When Ca on Ga's site next to Mn on Ga's site in wurtzite GaN (P63mc) (charge +1, spin 1, about Cs symmetry) is calculated with DD-PBE0 on HSE06 geometries, the total calcium spin population is 0.00 electrons, the total gallium spin population is 0.10 electrons, the total manganese spin population is 2.01 electrons and the total nitrogen spin population is -0.11 electrons.